Simulation summary

HfNbN2 (P4/mmm) | r²SCAN | compression modulus: 303 GPa
perovskite KNiF3, +1.6% (001) biaxial strain | r²SCAN (remark: doubtful) | frequency of the lowest Γ-point optical mode (negative values denote imaginary frequencies): 151.8 1/cm
BaZnF4 (Cmc21) | LDA | theoretical band-gap energy: 4.5 eV
VO2 (I41/amd) | PBE | theoretical density: 4.163 g cm⁻³ | ⟨dNN⟩: 1.925 Å | lattice parameter along the a axis: 3.769 Å | c-axis lattice parameter: 9.315 Å | mean distance d_avg of the 6 nearest atoms from the V site: 1.929 Å [measured: VO2 (monoclinic, P21/c): density 4.65 g/cm³ (X-ray density)]
MoPBr (P-6m2), at 1.5 GPa | optB88-vdW | density of states within about 0.2 eV of the Fermi energy: 1.004 states/eV per atom
BiNbSe4 (P2/m), +4.5% biaxial strain in the (100) plane | PBE+D3(BJ) | mean atomic volume: 26 Å^3/atom
PdPtTe2 (P-3m1), at 4 GPa | revPBE | density of states within about 0.2 eV of the Fermi energy: 0.530 states/eV per atom
Mo3TaCo12 (R-3m) | SevenNet-0 (machine-learned potential) | Hill shear modulus: 67.83 GPa | VRH Young's modulus: 186.8 GPa | C11: 359.3 GPa | C12: 206.7 GPa | C13: 192.4 GPa | C33: 367.8 GPa
Ge2Si5C5 (Cm), +1.12% shear strain between [010] and [100] | r²SCAN+D3(BJ) | ⟨dNN⟩: 1.828 Å | d_min(Ge–first shell): 1.896 Å | longest Ge bond length in the first coordination shell: 2.967 Å
BaCaSn2O6 (P4/mmm) | vdW-DF-cx (remark: doubtful: it includes the strain energy of another functional's geometry) | E_form: -2.3 eV per atom
KScSn2O6 (P4/mmm), lattice fixed to that of KGdSn2O6 | PBEsol | theoretical band-gap energy: 1.2 eV
Nb2CN (Pm), -1% (100) biaxial strain | r²SCAN | mean atomic volume: 11 Å^3/atom